ScAuS2 [No. 160]; vdW-DF3-opt1; orientationally averaged effective hole mass (harmonic average): 0.386 mₑ; energy difference ΔE with respect to the R-3m phase: 89.99 meV atom⁻¹
Sr3PBr3 [Pm-3m]; r²SCAN; orientationally averaged effective hole mass (harmonic average): 0.455 mₑ